Computed values

r²SCAN predicts that τ-manganese aluminum (P4/mmm, #123) has a net moment of 0.00 μB per atom.
r²SCAN predicts that GdNi₂O₄ (Fd3̄m, #227) has a net moment of 1.43 μB per atom.
HSE06 predicts that silver(I) selenide (C2/m, #12) has a net moment of 0.00 μB per atom.
r²SCAN gives Ru₃Rh (P6₃/mmc, #194) a net moment of 0.00 μB per atom.
r2SCAN+U predicts that SrCoAs2O7 (P21/c) (remark: the magnetic order is undecided) has a net moment of 0.00 μB per atom.
r²SCAN predicts that SrRu₂SiBi₂ (P1, #1) has a net moment of 0.00 μB per atom.
r2SCAN+U predicts that sodium cuprate(III) (Cmcm, #63) has a net moment of 0.00 μB per atom.
r²SCAN predicts that TaNiSn (F4̄3m, #216) has a net moment of 0.00 μB per atom.
r2SCAN+rVV10 gives Ge2Se5 (P21/c) a net moment of 0.00 μB per atom.
r2SCAN+rVV10 predicts that Mg₂Sc₂Se₅ (P2/m, #10) has a net moment of 0.00 μB per atom.
r²SCAN predicts that Pt3Zn5Sn2 (P-6m2) has a net moment of 0.00 μB per atom.
r2SCAN+rVV10 gives GaHfF7 (P21/c) a net moment of 0.00 μB per atom.
r²SCAN gives Mg2Zn2SiN4 (Pca21) a net moment of 0.00 μB per atom.
r2SCAN+rVV10 predicts that CrBi₃As (P1̄, #2) has a net moment of 0.00 μB per atom.
r²SCAN predicts that Ag₃Ge₅P₆ (I4̄3m, #217) has a net moment of 0.00 μB per atom.
r²SCAN gives Mg₃CoU₂Ru₃SbO₂₀ (Cmm2, #35) (remark: the magnetic order is undecided) a net moment of 0.07 μB per atom.